ωB97X-D3(BJ) run on transition state of the gas-phase abstraction Cu(acac)2 + CH3 → Cu(CH3C(O)CHC(CH2)O)(acac) + CH4, triplet path; acac: acetylacetonate finished: magnitude of the imaginary frequency = 1649 cm-1, total Hirshfeld charge on the first reactant's atoms = -0.02 e, net spin population on the first reactant's atoms = 1.46
HSE06 on r2SCAN geometries run on InP (F-43m), antiphase boundary on (110), after sliding sideways from the ideal structure, under 2% compressive biaxial strain in the plane, repeated every 30 Å (remark: not checked against measurements) finished: computed band gap narrowing = 0.308 eV, valence band edge relative to the perfect crystal's = 0.262 eV, conduction band edge relative to the perfect crystal's = -0.046 eV, computed band gap without the fault = 1.388 eV
DD-r2SCAN run on beta-Si3N4 (P63/m, hexagonal), substitutional Hg impurity at the Si site (Hg_Si), lowest-energy configuration for each charge state (remark: not checked against measurements) finished: transition level above valence band (0/-1) = 1.48 eV, pressure coefficient of the transition level's height above the valence band (0/-1) = -5 meV/GPa, pressure coefficient of the transition level's depth below the conduction band (0/-1) = 19 meV/GPa
HSE06 on r2SCAN geometries run on amorphous In-Ga-Zn-O (In:Ga:Zn = 2:1:3), Zn atom (bonded to 4 O; 3.19 Å from the defect) at interstitial H (charge +1; as a hydroxyl; nearest metals Zn at 2.3 Å, In at 2.3 Å, Zn at 2.4 Å, Ga at 2.7 Å and Zn at 3.0 Å) (remark: such values missed their lab check; a learned potential made the glass) finished: quadrupole coupling C_Q of ⁶⁷Zn = 32.6 MHz